Simulation summary

| compound | space group | case | functional | remark | result |
|---|---|---|---|---|---|
| HF adsorption complex on clean Mo(110) | - | coverage 0.89 per nm², intact | RPA@PBEsol//r²SCAN+rVV10 | not checked against measurements; at best metastable, as a reacted form is lower in r2SCAN+rVV10 | adsorption energy (negative if bound) -0.12 eV |
| wurtzite Al0.75Sc0.25N with O on 6.25% of the anion sites and compensating vacancies on 2.08% of the cation sites | - | (0001) film at -3% biaxial strain, one quasi-random Al35Sc12N45O3 cell | r²SCAN+rVV10 | not checked against measurements | lattice constant a 3.125 Å; lattice constant c 5.135 Å |
| Langmuir–Hinshelwood step cyclo[C(CHC)CHCHCHCHCH](a) + O(a) → cyclo[C(CC)CHCHCHCHCH](a) + OH(a) over Ru(10-15) | - | - | optB88-vdW//rev-vdW-DF2 | not checked against measurements | reaction energy (each species adsorbed separately) 0.51 eV |
| gaseous CF3CH2OH | - | name: 2,2,2-trifluoroethanol | PBE0-D3(BJ)//ωB97X-D3(BJ) | - | vertical ionization energy 11.51 eV; adiabatic ionization energy 10.78 eV |
| initially bare Si(100), with buckled dimers (p(2×2)), then modified (added HF: 1.7 per nm²) | - | recoil ejection of H from the surface, kick along the outward normal to the H atom, which has 1 H-Si bond to the surface and lies 0.07 Å below the highest atom, 1.18 nm² cell at 0 K, one trajectory after a recoil of 3.681 eV | r²SCAN molecular dynamics | - | magnetic moment within the H's atomic spheres (at 2.14 fs) 0.00 μB; magnetic moment within the H's atomic spheres (at 4.97 fs) 0.00 μB; magnetic moment within the H's atomic spheres (at 9.24 fs) 0.32 μB; magnetic moment within the H's atomic spheres (at 15.36 fs) 0.36 μB |
| gas-phase reaction WCl5 + H2 → WHCl4 + HCl | - | - | transition-state theory on CCSD(T)//PBE0-D3(BJ) | not checked against measurements; spin-orbit coupling is treated only roughly | log10 of the rate per molecule in s⁻¹ under 100 Pa of the co-reactant (200 °C) -8.2; log10 of the rate per molecule in s⁻¹ under 100 Pa of the co-reactant (300 °C) -6.1; log10 of the rate per molecule in s⁻¹ under 100 Pa of the co-reactant (400 °C) -4.6 |
| reaction Ir(acac)* → Ir* + acac* on Si-terminated IrSi(011) (axes b < a < c) | - | acac: acetylacetonate | rev-vdW-DF2 | this method missed its lab check; the barrier may be too low, as DFT didn't follow the whole path | activation barrier from the adsorbed reactant 0.82 eV |
| ZrNi2Si2 | I4/mmm | averaged over orientations, single crystal with fully diffuse surfaces | r²SCAN + SOC + a Boltzmann size-effect model | not checked against measurements; its bulk resistivity comes from a calculation that missed its lab check | square-wire resistivity at 295 K (5 nm wide) 33.9 μΩ cm; square-wire resistivity at 295 K (10 nm wide) 23.6 μΩ cm; square-wire resistivity at 295 K (20 nm wide) 18.3 μΩ cm; square-wire resistivity at 295 K (50 nm wide) 15.3 μΩ cm |
| stack of α-In2Se3 (fourfold side down), α-In2Se3 (fourfold side down) and α-In2Se3 (fourfold side up) (bottom to top) in AbBcA BcCaB CbAaC stacking | - | sites lettered from the bottom, anions in capitals | rev-vdW-DF2 with spin-orbit coupling | not checked against measurements; rough, as the gap is nearly or fully closed | mean electrostatic potential at layer 2's atoms minus layer 1's (from the bottom) -787.8 mV; mean electrostatic potential at layer 3's atoms minus layer 2's (from the bottom) 108.7 mV |
| a 3-atom Bi cluster on bare AlN(10-10) | - | lowest flat-lying form | r²SCAN+rVV10 | - | shortest Bi-Bi distance within the cluster 3.02 Å; shortest distance to a surface N atom 2.25 Å; net Bader charge on the cluster -0.11 e; net Hirshfeld spin moment on the cluster 0.6 μB; adhesion energy against the free cluster frozen in this shape (positive if bound) 4.15 eV |
| HfSi2 | Cmcm | Si vacancy (V_Si), the 4c Si site whose nearest neighbor is Si at 2.39 Å | RPBE + dilute-defect thermodynamics | not checked against measurements | effective formation energy at low temperature (stoichiometric crystal) 0.57 eV |
| antipolar orthorhombic (Pbca) ZrO2 with Mg on 3.12% of the cation sites and compensating vacancies on 1.56% of the O sites | - | clamped to the polar phase's (001) plane at -3% biaxial strain, in its own lowest orientation, one quasi-random Zr31MgO63 cell | PBEsol | not checked against measurements | energy relative to the polar Pca21 film -76.9 meV per formula unit |
| a-Si3N4 with 4.3 NH2/nm² and 4.3 NH/nm² | - | reaction [C5H7O2]* + Hf(MeCp)2Me2 → Me* + [C5H7O2]Hf(MeCp)2Me (Hf(MeCp)2Me2 = dimethylbis(methylcyclopentadienyl)hafnium) at a full inhibitor layer of acetylacetone (enol) (bound by Hacac + NH2* → C5H7O2* + NH3; 3.4 per nm²), less one molecule per cell,, 1.16 nm² cell, gas at 10 Pa | transition-state theory on ωB97M-V//r²SCAN+rVV10 | not checked against measurements; from a constrained structure, not a true saddle; its edge-sharing tetrahedra may be unusually reactive; one patch of a glass that a learned potential made; the slab has a lower form; with estimated vibrations | log10 of the rate constant of the reaction from the adsorbed state in s⁻¹ (250 °C) -29.5 |
| CNH* → CN* + H* on Al/Ni-terminated NiAl(110) | - | - | harmonic transition-state theory on optB88-vdW//rev-vdW-DF2 | the same calculation in rev-vdW-DF2 missed its lab check on barriers | log10 of the forward rate constant in s⁻¹ (200 °C) 4.7; log10 of the forward rate constant in s⁻¹ (300 °C) 6.2; log10 of the forward rate constant in s⁻¹ (400 °C) 7.3; log10 of the backward rate constant in s⁻¹ (300 °C, per site at unit coverages) 3.9 |
| amorphous In-Ga-Zn oxide (In:Ga:Zn = 1:1:2) | - | Ga atom (bonded to 4 O at 1.81 to 1.89 Å) (the higher in coupling of 2 such), defect-free, quenched sample 1 | LAK on r²SCAN geometries | such values missed their lab check; a learned potential made the glass | quadrupole coupling C_Q of ⁷¹Ga 21.3 MHz |
| reaction ZrBr4* → ZrBr3* + Br* on Si-terminated ZrSi2(021) (axes c < a < b) | - | - | r²SCAN+rVV10//rev-vdW-DF2 | this method puts whole depositions too far uphill | reaction energy (each species adsorbed separately) -0.97 eV |